{"compound": "InTeS", "space_group": "Cmcm", "method": "r²SCAN+rVV10", "ρλ along the worst axis [×10⁻¹⁶ Ω m²]": 451}
{"compound": "Cs₆AtBr₅", "space_group": "C2/m", "method": "r²SCAN+rVV10", "electric field gradient Vzz at At [×10²¹ V/m²]": -1.66, "η of the EFG at At": 0.03}
{"compound": "Y3FeAlS7", "space_group": "P63", "method": "r2SCAN meta-GGA", "maximum sphere-projected spin moment [Bohr magnetons]": 3.32, "avg. spin splitting (VBM − 1 eV to VBM) [eV]": 0.018, "splitting between spin-up and spin-down bands averaged over the bottom 1 eV of empty states [eV]": 0.009, "energy difference E_non-AM − EAM between the most stable non-altermagnetic and altermagnetic orders [meV per magnetic atom]": 0.0}
{"compound": "Ti4NbGa3", "space_group": "I4/mmm", "method": "r2SCAN meta-GGA", "G-modulus [GPa]": 59.1, "Young's modulus [GPa]": 154, "Poisson coefficient": 0.31, "crystal density [g/cm³]": 6.42, "bulk modulus under hydrostatic loading [GPa]": 133, "elastic anisotropy (universal index)": 2.8}
{"compound": "AlFeCoO₄", "space_group": "P4₁", "method": "HSE06 hybrid DFT", "highest Fe on-site moment magnitude within atom-centered spheres [Bohr magnetons]": 4.04, "highest Co on-site moment magnitude within atom-centered spheres [Bohr magnetons]": 2.64, "highest O on-site moment magnitude within atom-centered spheres [Bohr magnetons]": 0.21}
{"compound": "bismuth dioxide (BiO₂)", "space_group": "I4₁/amd", "method": "r2SCAN meta-GGA", "bulk modulus [GPa]": 115}
{"compound": "GaZn₃Ba₂", "space_group": "Cm", "method": "r2SCAN meta-GGA", "CIELAB lightness L*": 76, "CIELAB a*": 3, "yellowness (b*)": 2, "metric chroma C*ab": 4}
{"compound": "lead metagermanate (PbGeO₃)", "space_group": "R3̄", "method": "r2SCAN meta-GGA", "⟨V_Bader⟩(Pb) [Å3]": 24.7, "⟨V_Bader⟩(Ge) [Å3]": 8.1, "⟨V_Bader⟩(O) [Å3]": 15.8}
{"compound": "SnCrRu₂", "space_group": "Fm3̄m", "method": "r2SCAN meta-GGA", "closest Ru–Cr contact distance [Å]": 2.68, "closest Ru–Sn contact distance [Å]": 2.68}
{"compound": "ZnSrIO₆", "space_group": "P312", "method": "r2SCAN meta-GGA", "volume per atom [Å3/atom]": 14.0}
{"compound": "Ce3PdPt2InSn2", "space_group": "Amm2", "system": "119Sn Mössbauer spectrum", "method": "r2SCAN meta-GGA", "isomer shift (IS) at the Sn site relative to CaSnO₃ or SnO₂ [mm/s]": 1.81, "ΔEQ(Sn) [mm/s]": -0.94, "electric field gradient Vzz at Sn [×10²¹ V/m²]": 10.5, "η of the EFG at Sn": 0.67}
{"compound": "CaCrIrO6", "space_group": "P-31c", "method": "r2SCAN meta-GGA", "net spin moment [μB/atom]": 0.00}
{"compound": "Hf₃SrAs₄", "space_group": "P6₃/mmc", "method": "r2SCAN meta-GGA", "ε2^inter(3 eV)": 9.8, "ε2^inter(5 eV)": 9.9}
{"compound": "C₈H₁₀MnN₁₂", "space_group": "P1̄", "method": "r²SCAN+rVV10", "electric field gradient Vzz at Mn [×10²¹ V/m²]": 2.33, "η of the EFG at Mn": 0.72, "abs(CQ) for Mn [MHz]": 18.6, "maximum manganese nuclear quadrupole resonance (NQR) frequency [MHz]": 5.16}
{"compound": "Sn₂Ag₃Sr₂", "space_group": "C2/m", "method": "r2SCAN meta-GGA", "bulk modulus [GPa]": 44}
{"compound": "BiLaSe", "space_group": "P4/nmm", "method": "r²SCAN+rVV10", "electric field gradient Vzz at La [×10²¹ V/m²]": -1.33, "η of the EFG at La": 0.00, "abs(CQ) for La [MHz]": 6.62, "maximum lanthanum nuclear quadrupole resonance (NQR) frequency [MHz]": 1.42, "electric field gradient Vzz at Bi [×10²¹ V/m²]": -92.0, "η of the EFG at Bi": 0.00}